First-principles data

Calculations on the gas-phase dissociative ionization e⁻ + ZrCpF → ZrF + Cp⁺ + 2 e⁻ with ωB97M-V//ωB97X-D3(BJ) (remark: not checked against measurements; a ground state's spin is unsure) yield a thermochemical threshold E_th(0 K) of 12.87 eV.
With RPBE//r2SCAN+rVV10, we obtain for the removal of one surface atom as H2O(g) on OH-terminated a-SiO2 with 1.4 HF/nm² adsorbed (rearranged structure) (1.45 nm^2 surface supercell) (remark: not checked against measurements; a rebuilt layer, which a real surface needn't reach; an upper bound; one patch of a glass that a learned potential made) a minimum removal energy over the sites sampled, any ligands coming from the surface of 0.42 eV.
Calculations on a Ga atom (bonded to 4 O; 3.17 Å from the defect) at interstitial H (charge -1; as H on metal; nearest metals Ga at 1.5 Å, In at 3.0 Å, Ga at 3.2 Å, Ga at 3.4 Å and Ga at 3.5 Å) in low-density a-InGaZnO4 (ρ = 4.75 g/cm³) with HSE06 on r2SCAN geometries (remark: such values missed their lab check; a learned potential made the glass; usually not the lowest form at this charge) yield a ⁷¹Ga quadrupolar coupling constant C_Q of 24.4 MHz.
With DD-PBE0, we obtain for F_O in amorphous In-Ga-Zn-O (In:Ga:Zn = 4:1:1) (remark: a learned potential made the glass; not checked against measurements; some sites trap no further electrons; some of its traps are shallow in r2SCAN, and may ionise in a larger cell) a site-to-site standard deviation of the +1/-1 thermodynamic transition level of 0.37 eV.
With r2SCAN+rVV10, we obtain for the etch step (*Si)2(*SiH)SiF + HF(g) → (*Si)2SiF2 + *SiH2 (HF breaking the Si-Si dimer bond; biaxially strained by -2%) on Si(100)-(2×1) surface with every surface dimer terminated by one H per atom (1.14 nm^2 surface supercell) a silicon-fluorine distance in the transition-state geometry, for the bond that forms of 2.02 Å, a silicon-hydrogen distance in the transition-state geometry, for the bond that forms of 2.01 Å, a fluorine-hydrogen distance in the transition-state geometry, for the bond that breaks of 1.02 Å, a Si-Si interatomic distance at the saddle point, a bond the reaction breaks of 2.90 Å and a lower bound on the barrier's imaginary frequency along the reaction coordinate at the transition state of 362 1/cm.
With RPBE on rescaled r2SCAN geometries, we obtain for one additional C atom incorporated in an amorphous Ta4N5 matrix (in one cell, at the highest saddle of the easiest endless path, with nearby atoms N 1.44, Ta 2.03, Ta 2.16, Ta 2.26, Ta 2.44 Å away, without zero-point energy) (remark: not checked against measurements; the glass itself settled at a site, which makes this unsure; for H in metallic glasses such barriers are mostly above the measured ones; a learned potential made the glass) an activation energy for diffusion of 2.56 eV.
Calculations on the surface reaction CH2C(O)CHC(C)O_ads → CH2C(O)CHCO_ads + C_ads over Co(0001) with r2SCAN+rVV10//rev-vdW-DF2 (remark: not checked against measurements; its magnetic state may differ from rev-vdW-DF2's) yield a reaction energy at infinite separation of the adsorbed species of 0.81 eV.
With ωB97M-V/SMD//B3LYP-D4, we obtain for hydrolysis of the Si–N bond in the silicon nitride cluster model Si(NHSiH3)2(NH2)-NH2 by water in aqueous solution (in pure water, 3 extra waters treated explicitly, associative pathway other than the most favorable one found) (remark: this method missed its lab check; ωB97M-V's Si-N barriers are far below those from measured etch rates) an effective activation Gibbs energy at 25 °C (maximum rise above the lowest preceding minimum, reactants included) of 82.0 kJ mol⁻¹.
With RPBE//rev-vdW-DF2, we obtain for the reaction 2 RuCl4(g) + 7 [Al(CH3)2Cl]2(g) → Ru2Al3(s) + 11 Al(CH3)Cl2(g) + 17 CH3(g) (remark: this method missed its lab check, putting depositions too far uphill) a ΔE_rxn (electronic) of 20.90 eV, a reaction free energy ΔG(T = 200 °C, p_i = 1 bar for each gas) of 5.33 eV, a reaction free energy ΔG(T = 300 °C, p_i = 1 bar for each gas) of 2.51 eV and a reaction free energy ΔG(T = 400 °C, p_i = 1 bar for each gas) of -0.28 eV.
Calculations on the reaction CH2CHC* → CHCHC* + H* on Rh(111) with r2SCAN+rVV10//rev-vdW-DF2 (remark: not checked against measurements; the slab's lower magnetic state isn't used) yield a reaction energy at infinite separation of the adsorbed species of -0.09 eV.
Calculations on an O atom (bonded to C, and to Hf of the surface; one of 2 alike) of intact adsorbed tricarbonyl(1,3-cyclohexadiene)ruthenium on hydroxylated monoclinic HfO2(-111), with 2.3 terminal OH and 2.3 bridging OH per nm² (coverage 0.76 per nm²) with r2SCAN+rVV10 yield an O–C bond length of 1.15 Å, a distance from adsorbate O to the bonded surface Hf atom of 2.54 Å and a height z (z = 0 at the top heavy atom of the adsorbate-free surface) of 0.6 Å.
With r2SCAN+rVV10//rev-vdW-DF2, we obtain for the bond-breaking step that turns adsorbed SiH2F2 into adsorbed SiHF2 plus hydrogen adatom on Co/Si-terminated CoSi(100) (remark: the same calculation in rev-vdW-DF2 missed its lab check; it probably has a faster way to split; the slab's lower magnetic state isn't used) an E_a from the adsorbed reactant of 0.25 eV and a transition-state energy relative to the gas-phase reactant of -1.20 eV.